Calculated properties

Crystal	Case	Method	Remark	log10 of the net turnover frequency in s⁻¹ at 250 °C, neglecting competing reactions	log10 of the net turnover frequency in s⁻¹ at 400 °C, neglecting competing reactions	log10 of the net turnover frequency in s⁻¹ at 550 °C, neglecting competing reactions
pristine cubic TaN(100), distorted	reaction MoO2Cl2 → MoO2Cl* + Cl* at a full inhibitor layer of pyridine (bound by pyridine → C5H4N* + ½ H2; 5.2 per nm²), in-plane cell area 1.54 nm², pressure of the gas 10 Pa	transition-state theory on rev-vdW-DF2//r2SCAN+rVV10	not checked against measurements; the adsorbed precursor is ionized, so this holds only at about one per cell; the ideal slab's distortion is peculiar to this cell; the product can fall back, so it assumes a further step that takes 1 s; the reference layer relaxed to a lower form; with estimated vibrations	-22.4	-20.0	-19.1